## InNiBi(110) slab [F-43m, #216], 9.0 Å thick film
r2SCAN results
density of states within about 0.2 eV of the Fermi level: 0.368 states/eV per atom

## CsPdTe(010) slab [C2/m, #12], 6.9 Å thick film
r2SCAN results
mean distance to the nearest neighbour: 2.898 Å
distance between the film's outermost nuclei: 4.961 Å
shortest distance between two atoms: 2.549 Å

## TiAg2Al(110) slab [P4/mmm, #123], 8.4 Å thick film
PBEsol results
work function: 4.26 eV

## TiPdSi(001) slab [Pnma, #62], 7.4 Å thick film
r2SCAN results
work function: 3.96 eV

## Cu3NbSeTe3 [R3m, #160], Bi_Se defect, 1 of 4 replaced
r2SCAN results
substitution energy: 2.37 eV

## BaCaAu2 [Fm-3m, #225]
GAM results
density of states within about 0.4 eV of the Fermi level: 0.636 states/eV per atom

## Ag2PO4(001) slab [Fddd, #70], 14.8 Å thick film
LDA results
theoretical band gap: 0.00 eV

## aluminium, (10-11)-oriented slab, thickness ~11 Å, Co replacing the outermost Al atoms
HSE06 results
theoretical band gap: 0.00 eV

## Zr3NbSi4C8 [Pm, #6], B_C defect (site 1 of 8), 1 of 16 replaced
SevenNet-0 (machine-learned potential) results
substitution energy: 1.16 eV

## SrLa2P2N6 [P-1]
CAM-B3LYP results
theoretical widest gap near the Fermi level: 6.434 eV
theoretical gap between filled and empty levels: 6.434 eV

## zinc molybdenum oxide [C2/c, #15]
r2SCAN results
mean electron mass: 3.96 electron masses

## RbSc5Te7Se [Cm, #8]
PET-OMat-S (machine-learned potential) results
energy of formation: -1.32 eV per atom

## Hf3Ru2Ni(110) slab [P4/mmm, #123], 6.8 Å thick film
optPBE-vdW results
density of states within about 0.2 eV of the Fermi level: 0.753 states/eV per atom

## Al8N7P [Cm], Se substituting for N (site 1 of 7), 1 in 14
LDA results
theoretical gap between filled and empty levels: 0.000 eV

## AgZn3InS5 [P1, #1], Mg_Zn defect (site 1 of 6), 1 of 12 replaced
r2SCAN results
substitution energy: -1.32 eV

## Ag2SnAsSe4 [P1], neutral Se vacancy (next to 3 Ag, 2 As and 1 Sn), 32-atom cell
PBEsol results
density of states within about 0.4 eV of the Fermi level: 0.282 states/eV per atom

## HfNbS2Te2 [P2/m, #10], two-dimensional (2D) nanosheet, 1L
HSE06+D3(BJ) results
work function: 4.75 eV

## Ni2Cu3Al3 [P-62m], Zn substituting for Al, 1 in 9
PBEsol results
density of states within about 0.4 eV of the Fermi level: 0.326 states/eV per atom

## NaBeP [P63/mmc, #194], V_P^{0} defect, 54-atom supercell
r2SCAN results
theoretical widest gap near the Fermi level: 1.117 eV
theoretical gap between filled and empty levels: 0.000 eV

## Mg2Rh(110) slab [Cmcm, #63], 12.4 Å thick film
r2SCAN results
surface energy: 1.43 J/m²

## CrFe2Rh(100) slab [I4/mmm, #139], 5.4 Å thick film
PBEsol+DMFT results
largest lasting moment of a d shell in the paramagnet: 3.913 μB
largest instantaneous moment of a d shell: 4.086 μB

## Pt3Pd7 [C2/m]
HSE06 results
theoretical band gap: 0.00 eV

## Hf2CoAl3 [P63/mmc, #194], B_i^{0} defect, relative to the pure elements, supercell of 36 atoms
MACE-MPA-0 (machine-learned potential) results
defect formation energy: 0.81 eV

## Cd5Pb3S2Se2Te4 [Fmmm]
r2SCAN results
density of states within about 0.4 eV of the Fermi level: 0.159 states/eV per atom

## Sc4Co(101) slab [I4/m, #87], 5.9 Å thick film
HSE06 results
remark: doubtful: it includes the strain energy of another functional's geometry
surface energy: 1.24 J/m²

## BaIr4Ge6(001) slab [I-42m, #121], 4.5 Å thick film
SevenNet-0 (machine-learned potential) results
surface energy: 0.78 J/m²

## HfZr2TiS4O4 [C2]
rMS-RPBEl results
remark: doubtful
mean electron mass: 0.61 electron masses

## In3AlSe6 [Cm], Sn substituting for In (4-fold site), 1 in 12
r2SCAN+D3(BJ) results
remark: doubtful
substitution energy: 0.71 eV

## HgAlSCl(11-20) slab [P3m1, #156], 3.6 Å thick film
r2SCAN+D3(BJ)-ATM results
surface energy: 0.25 J/m²

## Zn5CdS2SeTe3 [Cm, #8]
HSE06 results
volume: 25.7 Å³ per atom

## CaFeO2Br [C2/m, #12]
HSE06 results
theoretical band gap: 2.81 eV

## RbTlS5 [Cm, #8], Cl_S defect (site 3 of 3), 1 of 20 replaced
LDA results
remark: doubtful: it includes the strain energy of another functional's geometry
substitution energy: 0.28 eV